Calculated properties

crystal, symmetry, case, functional, remark, κph at T = 200 K [W/(m·K)], κph at T = 400 K [W/(m·K)], κph at T = 600 K [W/(m·K)]
4H-SiC, "P63mc, No. 186", "strontium-on-silicon substitution, 4H polytype, quasicubic silicon site, -2 charge state, defect density 1 × 10²⁰ cm⁻³, without phonon-electron scattering, orientational average", HSE06 (partly with r2SCAN force constants) + T-matrix and Boltzmann transport, "the same calculation in r2SCAN missed its lab check on dopants that give free carriers; the defect's scattering is probably a little low; may not be converged in the phonon mesh; from a small supercell, whose images affect the defect strongly", 208, 118, 87.1
AlN, -, "tantalum interstitial defect, charge state +5, free-carrier scattering neglected, defect concentration 1 × 10²⁰ cm⁻³, directionally averaged", PBEsol (partly with r2SCAN force constants) + T-matrix and Boltzmann transport, the same calculation in r2SCAN missed its lab check on dopants that give free carriers; the defect's scattering is probably a little low, 79.3, 55.8, 45.2
GaAs, -, "niobium-on-gallium substitution, charge q = 0, 2S = 2, n_def = 1×10²⁰ cm⁻³", PBEsol (partly with r2SCAN force constants) + T-matrix and Boltzmann transport, "the same calculation in r2SCAN missed its lab check; leaves out scattering by the defect's spin or reorientation; from a small supercell, whose images affect the defect strongly", 36.4, 19.2, 12.9
monoclinic Ga2O3, -, "germanium-on-gallium substitution, Ga tetrahedral site, q = +1, defect density 1e20 cm⁻³, without phonon–carrier scattering, orientation-averaged", HSE06 (partly with r2SCAN force constants) + T-matrix and Boltzmann transport, the same calculation in r2SCAN missed its lab check on dopants that give free carriers; the defect's scattering is probably a little low, 26.1, 11.4, 7.42
diamond (C), -, "substitutional bismuth, charge state +1, free-carrier scattering neglected, defect concentration 1 × 10²⁰ cm⁻³", r2SCAN + T-matrix and Boltzmann transport, this method missed its lab check on dopants that give free carriers, 434, 404, 378
zincblende Ge0.5Si0.5, -, "niobium-on-germanium substitution, ordered structure, charge state +1, off-center Nb, free-carrier scattering neglected, defect concentration 1 × 10²⁰ cm⁻³", r2SCAN + T-matrix and Boltzmann transport, "this method missed its lab check on dopants that give free carriers; the real, disordered material conducts heat much less well", 61.4, 36.8, 28.1
InAs, -, "antimony-on-indium substitution, charge state +2, free-carrier scattering neglected, defect concentration 1 × 10²⁰ cm⁻³", PBEsol (partly with r2SCAN force constants) + T-matrix and Boltzmann transport, the same calculation in r2SCAN missed its lab check on dopants that give free carriers; the defect's scattering is probably a little low; the host's gap nearly or wholly closes in this functional, 25.3, 11.8, 7.39
ZnInGaO4, "R3m, No. 160", "niobium-on-zinc substitution, ordered structure, charge state +3, phonon-carrier scattering neglected, defect concentration 1×10²⁰ cm⁻³, directionally averaged", PBEsol (partly with r2SCAN force constants) + T-matrix and Boltzmann transport, "the same calculation in r2SCAN missed its lab check on dopants that give free carriers; the defect's scattering is probably a little low; the real, disordered material conducts heat much less well", 26.2, 12.7, 8.45
BN, "F-43m, No. 216", "yttrium-on-boron substitution, charge state 0, 1×10²⁰ defects per cm³", PBEsol (partly with r2SCAN force constants) + T-matrix and Boltzmann transport, "the same calculation in r2SCAN missed its lab check; from a small supercell, whose images affect the defect strongly", 335, 265, 235
Ge, -, "substitutional antimony, charge state +1, free-carrier scattering neglected, defect concentration 1 × 10²⁰ cm⁻³", HSE06 (partly with r2SCAN force constants) + T-matrix and Boltzmann transport, the same calculation in r2SCAN missed its lab check on dopants that give free carriers, 81.6, 41.2, 27.5
rutile SnO2, -, "calcium-on-tin substitution, charge state -2, free-carrier scattering neglected, defect concentration 1 × 10²⁰ cm⁻³, directionally averaged", HSE06 (partly with r2SCAN force constants) + T-matrix and Boltzmann transport, the same calculation in r2SCAN missed its lab check on dopants that give free carriers; the defect's scattering is probably a little low, 58.9, 28.5, 18.9
MgO, -, "niobium-on-magnesium substitution, charge state +3, free-carrier scattering neglected, defect concentration 1 × 10²⁰ cm⁻³", PBEsol (partly with r2SCAN force constants) + T-matrix and Boltzmann transport, the same calculation in r2SCAN missed its lab check on dopants that give free carriers; the defect's scattering is probably a little low, 51.7, 28.5, 19.5
zincblende BP, "F-43m, No. 216", "molybdenum-on-boron substitution, defect conc. 1E20/cm3, q = +1, 2 unpaired e⁻, excl. free-carrier scattering", PBEsol (partly with r2SCAN force constants) + T-matrix and Boltzmann transport, "the same calculation in r2SCAN missed its lab check on dopants that give free carriers; leaves out scattering by the defect's spin or reorientation; from a small supercell, whose images affect the defect strongly", 179, 101, 76.9